First-principles data

Q: What does r2SCAN meta-GGA give for Sn2In6Au (space group P-62m, #189)?
A: The average interband contribution to Im(ε) in the 800–2500 nm range is 85.

Task: estimate the r2SCAN meta-GGA result for AlFeHf2 (space group P4/mmm, #123).
Answer: DOS(E_F) (with SOC) 0.49 per eV per atom and E_coh with spin-orbit coupling 5.33 eV atom⁻¹

Q: What does r2SCAN meta-GGA give for Al4RuLaGe2 (space group P4/mmm, #123)?
A: The mean La Bader volume is 22.5 Å³, the mean Ru Bader volume is 38.2 Å³, the mean Al Bader volume is 8.6 Å³ and the mean Ge Bader volume is 27.7 Å³.

Q: What does r2SCAN+U give for Mg2FePtO6 (space group R3)?
A: The volume magnetization μ_0M is 0.45 T and the spin polarisation at the Fermi level is 100 %.

Task: estimate the r2SCAN+U+rVV10 result for VAg2KCl6 (space group R3, #146).
Answer: magnetic moment per atom 0.2 Bohr magnetons per atom

Task: estimate the r2SCAN meta-GGA result for Ti6Si2P (space group P-62m).
Answer: elastic stiffness constant C11 290 GPa, elastic stiffness constant C12 92.9 GPa, elastic stiffness constant C13 104 GPa, elastic stiffness constant C33 220 GPa and elastic stiffness constant C44 107 GPa

Task: estimate the r2SCAN+SOC result for AgLaBaSe3 (space group Pnma, #62).
Answer: spin-orbit-induced spin splitting in the valence band 0.00 meV, valence-band spin-splitting strength α_v 0.00 eV Å, CB spin splitting 0.00 meV and spin-splitting coefficient α for conduction electrons 0.00 eV Å

Q: What does r2SCAN+SOC give for KNa3Br4 (space group Cmmm)?
A: The r²SCAN bandgap including SOC is 4.78 eV.

Task: estimate the r2SCAN meta-GGA result for K3VO3S (space group P21/m).
Answer: m*_DOS (electrons) 8.3 m0, effective conduction band density of states (300 K) 6e+20 cm^-3, gap to the next-higher conduction band 0.00 eV, effective hole mass 14 m0, density of states effective mass of holes 12 m0 and effective density of states in the valence band at 300 K 1.1e+21 cm^-3

Q: What does HSE06 hybrid DFT give for K3Tl4I8 (space group C2/m)?
A: The maximum absolute local magnetic moment on Tl (atomic-sphere integration) is 0.24 μB.

Q: What does r2SCAN meta-GGA give for CNGS (NbGa3Ca3Si2O14)?
A: The elastic stiffness constant C11 is 159 GPa, the elastic stiffness constant C12 is 76.8 GPa, the elastic stiffness constant C13 is 77.8 GPa, the elastic stiffness constant C33 is 226 GPa, the elastic stiffness constant C44 is 30.1 GPa and the elastic stiffness constant C14 is 0.9 GPa.

Q: What does r2SCAN meta-GGA give for PdYb2Ge6 (space group Amm2, #38)?
A: The DOS(E_F) is 0.63 per eV per atom.

Task: estimate the r2SCAN+rVV10 shifted to the HSE06 gap result for C24H38N2O4 (space group P-1, #2).
Answer: static index of refraction (electronic only) 1.69, electronic part of the relative permittivity (ε_el) 2.87, n(589 nm) 1.74, birefringence Δn at long wavelengths 0.295, optical birefringence at 589 nm 0.361 and Abbe number 19

Task: estimate the r2SCAN meta-GGA result for Ba2Ag3ZnGa4 (space group P-4m2).
Answer: DOS(E_F) 0.58 per eV per atom

Task: estimate the r2SCAN+rVV10 result for MgSrBaSe3 (space group Pnma, #62).
Answer: ΔE(VB1–VB2) 0.02 eV

Task: estimate the r2SCAN meta-GGA result for RuPtZnAl (space group F-43m).
Answer: 4d orbital population per Ru atom (occupied states) 7.8, E_F-referenced center of mass of the occupied Ru 4d partial DOS -1.96 eV, 5d orbital population per Pt atom (occupied states) 9.1, E_F-referenced center of mass of the occupied Pt 5d partial DOS -3.96 eV, 3d orbital population per Zn atom (occupied states) 10 and E_F-referenced center of mass of the occupied Zn 3d partial DOS -7.22 eV

Q: What does HSE06 hybrid DFT give for V4O5F7 (space group P1, #1)?
A: The calculated minimum vertical gap between the valence and conduction bands is 2.65 eV.

Task: estimate the r2SCAN meta-GGA result for NaSr3TaS6 (space group R-3c).
Answer: ΔE(VB1–VB2) 0.00 eV

Task: estimate the r2SCAN meta-GGA result for InAu3Cu4 (space group Pmma, #51).
Answer: lightness (L*) 87, CIE 1976 a* coordinate 3, b* value 12 and metric chroma C*_ab 13

Q: What does r2SCAN meta-GGA give for ZrPuSr2N4 (space group P2/m, #10)?
A: The absolute local spin moment on Pu including SOC is 3.46 μB and the total spin magnetization with SOC is 3.84 μB per formula unit.

Q: What does r2SCAN+rVV10 give for FrNbS3 (space group Pnma)?
A: The closest Nb–S contact distance is 2.21 angstrom and the closest Fr–S contact distance is 3.58 angstrom.

Q: What does r2SCAN meta-GGA give for AlGa4Mg (space group C2/m, #12)?
A: The R(450 nm) is 86 %, the R(550 nm) is 86 %, the R(633 nm) is 81 % and the R(650 nm) is 81 %.

Task: estimate the HSE06 hybrid DFT result for SnSrSe2 (space group Pmc21, #26).
Answer: calculated E_g 0.7 eV

Task: estimate the r2SCAN+rVV10 result for CdSe (space group P42/mnm, #136).
Answer: effective mass of electrons in the (001) plane 0.12 m0 and electron effective mass along c 0.11 m0
As measured, CdSe (P63mc) has an electron mass of 0.13 m_e (in the basal plane, polaron mass, B parallel to c, cyclotron resonance). As measured, CdSe (wurtzite, P63mc) has an electron mass of 0.13 m_e (along c).

Task: estimate the r2SCAN+U shifted to the HSE06 gap result for NiCsP3O9 (space group R3, #146).
Answer: refractive index at 589 nm (E ⊥ c) 1.56 and refractive index at 589 nm for light polarized along c 1.54

Q: What does r2SCAN+SOC give for Al2CS (space group I-42d)?
A: The spin-orbit-induced spin splitting in the valence band is 0.00 meV and the CB spin splitting is 0.00 meV.

Task: estimate the r2SCAN meta-GGA result for AgPtKH6 (space group P312, #149).
Answer: energy above the convex hull 49 meV atom⁻¹, cohesive energy E_c 2.80 eV atom⁻¹, theoretical density 4.84 g/cm³ and spin-orbit-corrected formation energy per atom -0.204 eV atom⁻¹

Q: What does r2SCAN meta-GGA give for Pt4Pd3W (space group I4/mmm, #139)?
A: The lightness (L*) is 84, the CIE 1976 a* coordinate is 4, the b* value is 1 and the metric chroma C*_ab is 4.

Q: What does r2SCAN meta-GGA give for the 237Np Mössbauer spectrum of NpB12H12 (space group P1, #1)?
A: The average isomer shift relative to NpAl2 is 59 mm/s.

Q: What does r2SCAN meta-GGA give for Cs2Zr(IO3)6 (space group R-3)?
A: The m_h (∥ ab) is 4.3 m0 and the hole effective mass along c is 2.2 m0.

Task: estimate the r2SCAN+rVV10 result for Ag(O2)F (space group Cmcm).
Answer: principal component of the electric field gradient at the fluorine site 8.98 ×10²¹ V/m² and (V_xx − V_yy)/V_zz at the F site 0.07

Task: estimate the r2SCAN+U result for BiFe2CmO6 (space group Pmc21, #26).
Answer: volume 12 Å^3/atom